## KFeTe2 [C2/c], +3% biaxial strain in the (010) plane, other dimensions held
DFT (PBE) results
mean nearest-neighbour distance: 2.856 Å
shortest Fe–X distance (X in the first shell): 2.559 Å
maximum first-shell Fe–neighbour separation r_max: 2.572 Å